Computed values

1. Zr2TiMo4CrN3 (P4/mmm): GGA-PBEsol G-modulus 136 GPa, Young's modulus 349 GPa
2. ordered GeSe0.75S0.25 (P-1): r2SCAN+rVV10 G-modulus 21 GPa, Young's modulus 51 GPa